Compound & Case & Method & Remark & Result \\
\hline
antiparallel-stacked SnS$_{2}$ bilayer (interlayer sliding, AbC AcB → AbC BaC) & in-plane lattice strained -4% along both axes, site letters run upward, cations lowercase and anions uppercase & LDA & not checked against measurements & shear domain-wall energy per unit length in the FK model 0.798 eV/nm; tensile-type domain boundary energy (Frenkel-Kontorova) 1.349 eV/nm; width of a tensile stacking boundary according to the Frenkel-Kontorova model 6.52 nm \\
m-ZrO$_{2}$($\bar{1}$11) hydroxylated with 4.5 bridging OH nm⁻² & tetrakis(dimethylamido)hafnium adsorbed on a full inhibitor layer of butanal (bound by butanal + H* → C4H9O*; 3.0 per nm²), less one molecule per cell,, supercell area of 1.33 nm² & ωB97M-V//r2SCAN+rVV10 & not checked against measurements & molecular adsorption energy (negative if bound) -2.50 eV \\